Computed values

A Hf(Zr) center in ZrIrPt2 (space group P4/mmm, tetragonal) (1/8 substitution) was studied in SevenNet-0 (machine-learned potential), where its substitution energy equals -0.43 eV.